crystal  system  method  O-Sc separation at the saddle point (bond formed in the reaction) [Å]  H-F separation at the saddle point (bond formed in the reaction) [Å]  r(H-O) at the TS, bond broken [Å]  r(F-Sc) at the TS, bond broken [Å]  lower bound on the imaginary-mode wavenumber of the transition state [cm⁻¹]
ScF₃(100) slab at its fivefold-coordinated site  ligand transfer F* + Hacac → acac* + HF, which hands acac to a top Sc atom (originally bonded to 5 F), simulation cell with a 1.62 nm² cross-section parallel to the surface  r²SCAN+rVV10  2.06  1.13  1.21  2.16  252